DFT results

Calculations on gaseous CoF2 (name: cobalt difluoride) with ωB97M-V//ωB97X-D3(BJ) yield a ΔE$_{relax}$ (cation, neutral geometry → cation geometry) of -0.23 eV and an energy change of the anion on relaxation from the neutral geometry of -0.06 eV.